rev-vdW-DF2 run on parallel bilayer of H-MoTe2 midway between AbA BcB and AbA CaC stacking, sites labeled bottom to top, uppercase for anions, external vertical electric field D/ε0, upward taken as positive, frozen geometry (remark: not checked against measurements) finished: energy relative to AbA BcB stacking at -2 V/nm = 23.12 meV per unit cell, energy relative to AbA BcB stacking at -1 V/nm = 22.81 meV per unit cell, energy relative to AbA BcB stacking at -0.4 V/nm = 22.62 meV per unit cell, energy relative to AbA BcB stacking at 0 V/nm = 22.48 meV per unit cell, energy relative to AbA BcB stacking at 0.4 V/nm = 22.34 meV per unit cell, energy relative to AbA BcB stacking at 1 V/nm = 22.12 meV per unit cell
r2SCAN+rVV10 run on bilayer of WSSe (Se-W-S from the bottom) on WSSe (S-W-Se from the bottom) midway between AbA BcB and AbA CaC stacking, sites labeled bottom to top, uppercase for anions, external vertical electric field D/ε0, upward taken as positive, frozen geometry (remark: not checked against measurements) finished: energy relative to AbA BcB stacking at -2 V/nm = 13.02 meV per unit cell, energy relative to AbA BcB stacking at -1 V/nm = 12.85 meV per unit cell, energy relative to AbA BcB stacking at -0.4 V/nm = 12.75 meV per unit cell, energy relative to AbA BcB stacking at 0 V/nm = 12.68 meV per unit cell, energy relative to AbA BcB stacking at 0.4 V/nm = 12.61 meV per unit cell, energy relative to AbA BcB stacking at 1 V/nm = 12.50 meV per unit cell
LDA run on AbA-CaC stacking configuration of an R-type WS2-on-MoS2 bilayer, sites listed from the bottom up, capitals for anions, layers strained to match, external perpendicular electric field D/ε_0, positive pointing up, clamped ions (remark: not checked against measurements) finished: energy relative to AbA BcB stacking at -2 V/nm = 0.00 meV per unit cell, energy relative to AbA BcB stacking at -1 V/nm = -0.77 meV per unit cell, energy relative to AbA BcB stacking at -0.4 V/nm = -1.23 meV per unit cell, energy relative to AbA BcB stacking at 0 V/nm = -1.54 meV per unit cell, energy relative to AbA BcB stacking at 0.4 V/nm = -1.85 meV per unit cell, energy relative to AbA BcB stacking at 1 V/nm = -2.31 meV per unit cell
LDA run on midpoint geometry between the AbA-BcB and AbA-CaC stacking orders of R-type bilayer WSe2, sites labeled bottom to top, uppercase for anions, external vertical electric field D/ε0, upward taken as positive, frozen geometry (remark: not checked against measurements) finished: energy relative to AbA BcB stacking at -2 V/nm = 19.24 meV per unit cell, energy relative to AbA BcB stacking at -1 V/nm = 18.93 meV per unit cell, energy relative to AbA BcB stacking at -0.4 V/nm = 18.73 meV per unit cell, energy relative to AbA BcB stacking at 0 V/nm = 18.60 meV per unit cell, energy relative to AbA BcB stacking at 0.4 V/nm = 18.46 meV per unit cell, energy relative to AbA BcB stacking at 1 V/nm = 18.25 meV per unit cell